First-principles data

According to r²SCAN+U, SrCaMn2O6 (I-42m) has an electron density of states mass of 2.5 m_e, an effective density of conduction states at 300 K of 1e+20 per cm³, a distance to the next conduction band of its spin of 0.03 eV, a hole mass of 1.8 m_e, a hole density of states mass of 5.5 m_e and an effective density of valence states at 300 K of 3.3e+20 per cm³. According to DFT (r2SCAN), Au6GaSi (P-1) has a field gradient Vzz (Ga) of 9.91 ×10²¹ V/m², a field gradient's asymmetry (Ga) of 0.92, a quadrupole coupling size (Ga) of 41.0 MHz, a highest NQR line (Ga) of 23.2 MHz, a field gradient Vzz (Si) of 4.62 ×10²¹ V/m² and a field gradient's asymmetry (Si) of 0.65. According to r²SCAN+rVV10, TlU2Se6 (Immm) has a field gradient Vzz (Tl) of 4.84 ×10²¹ V/m² and a field gradient's asymmetry (Tl) of 0.24. At the DFT (r2SCAN) level, La2Si3 (Cmcm) shows a formation energy of -0.75 eV/atom.